Computed values

formula; space group; case; method; remark; result
(111)-oriented TiN with O on every N site of the next growth layer and H attached to one of every three such O atoms; -; "C atom (in C6H20N3Sn, which has no bond to the surface; bonded to 3 H and N; one of 6 alike) of reacted Sn(NMe2)4 (split into C6H20N3Sn (with H2 from the slab, with no bond to the surface) and C2H7N (with H from the slab, with no bond to the surface)), adsorption density 1.08 nm⁻²"; r2SCAN on r2SCAN+rVV10 geometries; "an idealized termination; other products may be lower; the hole is probably overscreened in this small cell"; "Bader charge of C (with the core hole, counting its charge) -0.81 e; adsorbate's gain of Bader electrons with the core hole (which overstates the charge transfer) 0.31"
hydrogen interstitial (H_i) in a-In-Ga-Zn-O with In:Ga:Zn = 4:2:3; -; sample average; HSE06 (relaxed in HSE06) + transition-state theory with r2SCAN prefactors; "a learned potential made the glass; the activation energy is too high, to judge by measurements"; activation energy of the defect's diffusivity (charge +1, 100 to 400 °C) 1.44 eV
gaseous SiCl3(OAc)⁺; -; doublet, cation of: (acetato)trichlorosilane; ωB97X-D3(BJ); -; zero-point energy 1.567 eV
tantalum nitride (TaN); P-6m2; WC-type, (10-10)[-12-10] shear, other stress components relaxed; r²SCAN; -; stiffness of the softest long-wavelength acoustic wave (at 24.5% shear strain) 43.8 GPa
Mn-doped, O-deficient tetragonal ZrO2 (P42/nmc) with Mn on 9.38% of cation sites and compensating vacancies on 4.69% of O sites; -; zero stress, one Zr29Mn3O61 special quasirandom structure (SQS); HSE06 on r2SCAN+rVV10 geometries; "not checked against measurements; a more distorted form of the stress-free polar phase is lower; an electronic state is unsure"; "highest filled level relative to the polar Pca21 phase's (aligned at the anions) 0.01 eV; lowest empty level relative to the polar Pca21 phase's (aligned at the anions) 0.32 eV"
tetragonal polymorph of Hf0.5Zr0.5O2 (P42/nmc) with 12.5% of its cation sites taken by In and 12.5% by Nb; -; zero stress, one Hf12Zr12In4Nb4O64 special quasirandom structure (SQS); HSE; "not checked against measurements; the tetragonal cell is distorted, and is tetragonal only on average"; theoretical band gap (counting any defect levels) 5.00 eV
gaseous ZrHCl2; -; name: dichlorohydridozirconium; binary-encounter-Bethe (BEB) theory on Hartree-Fock orbitals with an ωB97M-V threshold; "not checked against measurements; Hartree-Fock's electronic state may differ from DFT's"; "peak total electron-impact ionization cross section 11.0 Å²; electron energy at the peak of the ionization cross section 68 eV"
α-SnO; P4/nmm; vacancy of O, charge 0, atom: O with 4 Sn at 2.22 to 2.24 Å, 2.7 Å from the defect; HSE06 ΔSCF on r2SCAN geometries; such values missed their lab check; core-level O 1s binding-energy shift (relative to the perfect crystal) -0.04 eV
surface reaction HCOOH(ads) → COOH(ads) + H(ads) on Ru(0001) precovered with 1.9 ethylcyclopentadienyl groups per nm²; -; cell cross-section 1.59 nm^2; r2SCAN+rVV10//rev-vdW-DF2; not checked against measurements; reaction energy (each species adsorbed separately) -0.96 eV
gas-phase dissociative ionization e⁻ + MoEtCl → MoCl + C2H5⁺ + 2 e⁻; -; -; CCSD(T)//ωB97X-D3(BJ); not checked against measurements; thermochemical threshold energy at 0 K 10.65 eV
4H-SiC; -; B-P pair (B_C–P_Si), 4H polytype, charge 0, on the C site with 4 Si at 1.89 Å and the Si site with 4 C at 1.88 to 1.89 Å, atom: B with 1 P at 1.85 Å and 3 Si at 1.94 Å, part of the defect; r²SCAN; -; Bader charge of B (ground state) -1.58 e
aqueous conversion of [MoO2(H3SiO4)2(H2O)2] (distorted octahedral, singlet, ligand bound by 2 O, protonated at O ×6) to [MoO2(H3SiO4)2(H2O)] (trigonal bipyramidal, singlet, ligand bound by 2 O, protonated at O ×6); -; "balanced by liquid water; ligand, in any protonation state: silicate"; LC-ωPBE-D3(BJ)/SMD//B3LYP-D4 with no outer waters; not checked against measurements; standard Gibbs energy change at 25 °C -3.9 kJ/mol